| formula | space group | case | functional | remark | maximum zone-center phonon frequency (no LO-TO splitting) [cm⁻¹] |
|---|---|---|---|---|---|
| Sn<sub>2</sub>S<sub>3</sub>Se | Ima2, no. 46 | biaxial ε<sub>∥</sub> = -1%, (001) plane | GGA-PBEsol | without LO-TO splitting | 308 |
| AlZnTa<sub>2</sub> | Amm2, no. 38 | - | HSEsol | without LO-TO splitting | 387 |